When InGa3Al2N6 in R3 (-1.5% biaxial strain in the (0001) plane) is calculated with PBEsol, the lattice strain perpendicular to the (0001) planes is 0.847 %. When RuCr2PdP4 in P-3m1, trigonal (-2.4% isotropic strain within the (0001) plane) is calculated with PBE, the lattice strain perpendicular to the (0001) planes is 3.804 %. We ran PBEsol on alpha-germanium telluride in R3m, rhombohedral (+1.5% isotropic strain within the (0001) plane) and found that its lattice strain perpendicular to the (0001) planes is -1.350 %. When ordered HfS1.2Se0.8 in P3m1, trigonal (+1% isotropic strain within the (0001) plane) is calculated with PBE+D3(BJ), the lattice strain perpendicular to the (0001) planes is -0.408 %. When MoReS3Se in P-6m2 (+1% biaxial strain in the (0001) plane) is calculated with PBE+D3(BJ), the lattice strain perpendicular to the (0001) planes is -0.779 %. When SnAu5 in R32, rhombohedral (-0.75% isotropic strain within the (0001) plane) is calculated with r2SCAN (remark: doubtful: the k-mesh, or the interpolation on it, may be too coarse), the lattice strain perpendicular to the (0001) planes is 0.927 %. We ran PBEsol on ordered AlP0.5As0.5 in R3m, rhombohedral (+2.4% isotropic strain within the (0001) plane) and found that its lattice strain perpendicular to the (0001) planes is -1.262 %. When TiBiFe2O6 in R3 (+2% biaxial strain in the (0001) plane) is calculated with PBEsol, the lattice strain perpendicular to the (0001) planes is -2.476 %. When W3TaTi2 in P3m1, trigonal (+0.8% isotropic strain within the (0001) plane) is calculated with r2SCAN, the lattice strain perpendicular to the (0001) planes is -0.778 %. When CoRu3Mo3 in R3m, rhombohedral (+3% isotropic strain within the (0001) plane) is calculated with PBEsol, the lattice strain perpendicular to the (0001) planes is -1.960 %. We ran PBE on HgZnTe2 in P3m1 (-0.75% biaxial strain in the (0001) plane) and found that its lattice strain perpendicular to the (0001) planes is 0.450 %. When MnSnO3 in R3c (-4.5% biaxial strain in the (0001) plane) is calculated with PBEsol, the lattice strain perpendicular to the (0001) planes is 5.465 %. We ran PBE on Zr4HfCN4 in R3m, rhombohedral (+3% isotropic strain within the (0001) plane) and found that its lattice strain perpendicular to the (0001) planes is -2.061 %. When CoPd in P-3m1, trigonal (-3% isotropic strain within the (0001) plane) is calculated with PBE (remark: not the ground state), the lattice strain perpendicular to the (0001) planes is 2.394 %. When ordered CdS0.5Se0.5 in R-3m, rhombohedral (-0.8% isotropic strain within the (0001) plane) is calculated with PBE, the lattice strain perpendicular to the (0001) planes is 0.716 %.